First-principles data

Compound & Theory & Remark & Result \\
\hline
Rh(110) on top of YPO4(100) & r2SCAN+rVV10 & this method failed a lab check: work of separation & work of interfacial separation 0.984 J/m² \\
LaSb(100) on top of Ti5Si4(001) & r2SCAN+rVV10 & - & work of interfacial separation 1.71 J/m²; minimum atom–atom distance between film and substrate 2.63 Å; work function of the film minus that of the substrate 0.381 eV \\
Au(111) on top of Li2O(111) & r2SCAN+rVV10 & this method failed a lab check: work of separation & work of interfacial separation 0.661 J/m² \\
YP(100) on top of KLaTe2(01-12) & r2SCAN+rVV10 & this method failed a lab check: work of separation & work of interfacial separation 0.357 J/m² \\